polar Pca2₁ phase of Hf₀.₅Zr₀.₅O₂ with 12.5 cat.% Ce, uniform switching through the tetragonal structure, (111) film, ε_biax = +2%, one quasirandom Hf₁₄Zr₁₄Ce₄O₆₄ cell
functional: r2SCAN+rVV10
volume per cation site at the transition state: 35.03 Å3
computed band gap (at the transition state): 2.46 eV

Pca2₁ Hf₀.₅Zr₀.₅O₂ with 3.12% Sr on cation sites, compensated by vacancies on 1.56% of O sites, (111) film, -3% biaxial strain, Zr₁₆Hf₁₅SrO₆₃ SQS cell, homogeneous polarization switching via Pbcm with O crossing the cation planes
functional: r2SCAN+rVV10
volume per cation site at the transition state: 32.15 Å3
computed band gap (at the transition state): 3.92 eV

wz-ZnS with a cation-site Cd concentration of 8.33%, cell and ions relaxed to zero stress, single Zn₄₄Cd₄S₄₈ SQS cell
functional: r2SCAN+rVV10
cell volume per cation: 39.58 Å3
axial ratio: 1.641
⟨u⟩: 0.3742

polar Pca2₁ phase of Hf₀.₂₅Zr₀.₇₅O₂ with 6.25 cat.% Ti, stress-free, single Zr₂₃Hf₇Ti₂O₆₄ special quasirandom structure, collective polarization reversal through the Pbcm intermediate with oxygen crossing the cation planes
functional: r2SCAN+rVV10
volume per cation site at the transition state: 32.60 Å3
computed band gap (at the transition state): 3.56 eV